OH-terminated α-cristobalite SiO2(101) with 4.9 single Si-OH groups per nm², band of the symmetric C-H stretch of CH3 bonded to Si (3 modes per cell) at the reacting site after the step Hf-O-H* + SiMe3(NMe2) → Hf-O-SiMe3* + HNMe2 (earlier: HfCl4 binds at O-H and loses Cl as HCl, then H2O replaces the grafted group's Cl with OH, releasing HCl (three times)), lateral cell size 1.6 nm² / r2SCAN+rVV10 (remark: not checked against measurements; the product may have lower forms) / I_IR per cell (E ⊥ surface): 4.5 km/mol